Simulation summary

Within r²SCAN, rhombohedral LaNi2Si [No. 166] is found to have an electronic density of states near the Fermi level (within about 0.2 eV) of 0.612 states/eV per atom and an average electron speed at the Fermi level of 4.563 10⁵ m/s.
Within PBE, orthorhombic NbNi3 [No. 59] (+1.5% (001) biaxial strain, out-of-plane dimension fixed) is found to have an electronic density of states near the Fermi level (within about 0.2 eV) of 0.670 states/eV per atom.
monoclinic MnVSb2Br2 [No. 6] was studied in PBEsol (remark: doubtful), where its electronic density of states near the Fermi level (within about 0.2 eV) equals 0.350 states/eV per atom and its degree of spin polarisation around EF equals 19.54 %.
Within r²SCAN, tetragonal Sr2TiNbO6 [No. 123] (-3% (001) biaxial strain, out-of-plane dimension fixed) is found to have an electronic density of states near the Fermi level (within about 0.2 eV) of 0.185 states/eV per atom.
Within PBEsol, rhombohedral CaRu2HfO6 [No. 155] (at the lattice parameters of CaAl2HfO6) is found to have an electronic density of states near the Fermi level (within about 0.2 eV) of 0.625 states/eV per atom, a degree of spin polarisation around EF of -9.68 % and a highest spin magnetic moment among all atomic sites of 0.446 μB.
tetragonal TiWRu2 [No. 123] (under biaxial strain of -3% in the (001) plane) was studied in PW91, where its electronic density of states near the Fermi level (within about 0.2 eV) equals 0.674 states/eV per atom and its average electron speed at the Fermi level equals 5.062 10⁵ m/s.
Within LDA, trigonal ordered W0.5Mo0.5N [No. 156] (remark: doubtful: the average over energy may be far from the value at the Fermi level itself, and can even change the other way) is found to have an electronic density of states near the Fermi level (within about 0.2 eV) of 0.624 states/eV per atom.
Within r²SCAN, monoclinic AgGaSeTe [No. 8] (-2.4% [001] uniaxial strain) is found to have an electronic density of states near the Fermi level (within about 0.2 eV) of 0.355 states/eV per atom and an average electron speed at the Fermi level of 6.741 10⁵ m/s.
Within r²SCAN, cubic Li2LaSn [No. 225] is found to have an electronic density of states near the Fermi level (within about 0.2 eV) of 0.328 states/eV per atom and an average electron speed at the Fermi level of 6.910 10⁵ m/s.
tetragonal GdPtBi [No. 131] was studied in PBEsol (remark: doubtful), where its electronic density of states near the Fermi level (within about 0.2 eV) equals 0.841 states/eV per atom and its degree of spin polarisation around EF equals -33.92 %.
Within PBEsol, trigonal SnSSe [No. 164] is found to have an electronic density of states near the Fermi level (within about 0.2 eV) of 0.439 states/eV per atom.
Within r²SCAN, tetragonal Ti2HgO2 [No. 99] (remark: doubtful: it relaxed to a cell whose proportions differ from the given one's by over 8%) is found to have an electronic density of states near the Fermi level (within about 0.2 eV) of 0.923 states/eV per atom.
Within PBEsol, orthorhombic RuRhCo2 [No. 65] is found to have an electronic density of states near the Fermi level (within about 0.2 eV) of 1.363 states/eV per atom, an average electron speed at the Fermi level of 3.551 10⁵ m/s, a degree of spin polarisation around EF of 0.45 % and a highest spin magnetic moment among all atomic sites of 0.865 μB.
Within rev-vdW-DF2, rhombohedral ordered Ge0.5Si1.5C3 [No. 160] (at 1.5 GPa) (remark: doubtful) is found to have an electronic density of states near the Fermi level (within about 0.2 eV) of 0.175 states/eV per atom.
fcc Sb was studied in LDA, where its electronic density of states near the Fermi level (within about 0.2 eV) equals 0.673 states/eV per atom and its average electron speed at the Fermi level equals 14.28 10⁵ m/s.
monoclinic VW3CN3 [No. 8] was studied in PBE, where its electronic density of states near the Fermi level (within about 0.2 eV) equals 0.421 states/eV per atom.